When rhombohedral barium cobalt fluoride (BaCoF6) in R-3m, no. 166 is calculated with mBEEF (remark: doubtful: it includes the strain energy of another functional's geometry), the enthalpy of formation is -2.75 eV per atom. When monoclinic Pb3CaTe2Br4 in Pm, no. 6 is calculated with r2SCAN+rVV10, the enthalpy of formation is -1.26 eV per atom. We ran PBEsol on cubic francium molybdenum silver bromide (Fr2MoAgBr6) in Fm-3m, no. 225 and found that its enthalpy of formation is -1.10 eV per atom. We ran r2SCAN on Na2NiPd2Se4 in Fmmm and found that its enthalpy of formation is -0.65 eV per atom. When monoclinic strontium magnesium iodide (Sr2MgI6) in C2/m, no. 12 is calculated with PET-OMat-S (machine-learned potential) (remark: doubtful: it includes the strain energy of another functional's geometry), the enthalpy of formation is -1.60 eV per atom. We ran r2SCAN on hexagonal intermetallic TiCu2 in P6/mmm, no. 191 and found that its enthalpy of formation is -0.11 eV per atom. When Na5Ga2 in R-3m is calculated with SevenNet-0 (machine-learned potential), the enthalpy of formation is -0.02 eV per atom. We ran LDA on trigonal titanium cobalt sulfide (TiCo5S6) in P-31m, no. 162 (remark: doubtful: it includes the strain energy of another functional's geometry) and found that its enthalpy of formation is -0.69 eV per atom. We ran PBEsol on η-Sn4Au in Ccce, no. 68 and found that its enthalpy of formation is -0.13 eV per atom. As measured, Sn4Au (phase not stated) has a formation enthalpy of -9.25 kcal/mol (298.15 K). When orthorhombic intermetallic WRuCu2 in Amm2, no. 38 is calculated with TM (remark: doubtful: it includes the strain energy of another functional's geometry), the enthalpy of formation is 0.23 eV per atom. We ran r2SCAN+rVV10+SOC on monoclinic CdGe2I6 in C2/m, no. 12 and found that its enthalpy of formation is -0.70 eV per atom. We ran LDA on rhombohedral potassium indium oxide (KInO2) in R-3m, no. 166 (remark: doubtful: it includes the strain energy of another functional's geometry) and found that its enthalpy of formation is -1.89 eV per atom. We ran r2SCAN on VCo3Zn2 in P4/mmm and found that its enthalpy of formation is -0.01 eV per atom. We ran AM05 on orthorhombic intermetallic TiWPtAl5 in Pmm2, no. 25 and found that its enthalpy of formation is -0.41 eV per atom. When monoclinic magnesium molybdate in C2/c, no. 15 is calculated with rVV10, the enthalpy of formation is -2.45 eV per atom. As measured, MgMoO4 (C2/m) has a formation enthalpy of -329.9 kcal/mol (298 K). We ran PET-OMat-S (machine-learned potential) on SrZn4Si3 in P4/mmm and found that its enthalpy of formation is -0.17 eV per atom.